compound, space group, case, functional, remark, formation energy with Fermi level in mid gap [eV]
Sr6Sc2Al4O15, C2, "Li-on-Sr substitution, 4c site at fractional coordinates (0.17, 0.53, 0.5), growth optimized for forming this defect", r²SCAN with HSE06 band edges, -, 0.54
Ag2Ga2TeSe3, C2, "interstitial H, in the growth that favours it most", r²SCAN+rVV10 with HSE06 band edges, -, 1.56
K2TiO3, Cmcm, "O vacancy, site 8e at 0.37 0 0, in the growth that favours it most", r²SCAN with HSE06 band edges, further charges may be stable, -0.29
ruthenium tetracarbonyl, Ibam, "vacant C site, 8j site at (0.26, 0.94, 0), most favorable growth conditions for the defect", r²SCAN+rVV10 with HSE06 band edges, -, 0.98
zinc blende cadmium monosulfide, -, "interstitial Ti, under the most favorable growth conditions for the defect", r²SCAN with HSE06 band edges, further charges may be stable, 1.45
GeAsS, Pnna, "Br-on-S substitution, under the most favorable growth conditions for the defect", r²SCAN+rVV10 with HSE06 band edges, further charges may be stable, 1.14
Ba2GeTe2Se2, P2_1/m, "K-on-Ba substitution, 2e (0.23, 0.25, 0.56), under optimal growth conditions for forming this defect", r²SCAN+rVV10 with HSE06 band edges, further charges may be stable, -0.03
double perovskite Cs2NaErCl6, -, "Er antisite on the Na site, under the most favorable growth conditions for the defect", r²SCAN+rVV10 with HSE06 band edges, -, -1.96
Ca3AsCl3, Pm-3m, "As vacancy, in the growth that favours it most", r²SCAN+rVV10 with HSE06 band edges, further charges may be stable, 0.08
tetragonal LaOF, P4/nmm, "interstitial H, in the growth that favours it most", r²SCAN with HSE06 band edges, -, 1.76
GeAsSe, C2/m, "N on Se's site, in the growth that favours it most", r²SCAN+rVV10 with HSE06 band edges, -, 2.88
2H-CuAlO2, P63/mmc, "interstitial H, in the growth that favours it most", r²SCAN with HSE06 band edges, -, 1.83